Calculations on interstitial-type O defect near the boundary of non-crystalline ZrO2 on non-crystalline Al2O3 (4.4 Å into the amorphous ZrO2 from interface 2, bonded to 2 O + 1 Zr at charge +2, bonded to 3 Zr at charge -2) with HISS (remark: one site in one model; a metastable level in HSE06; includes a wider rearrangement of the stack; the defect moves or rebonds away from this site; its depth differs with its charge; the same calculation in HSE06 missed its lab check) yield a transition level above valence band of amorphous ZrO2 (-1/-2) of 2.09 eV.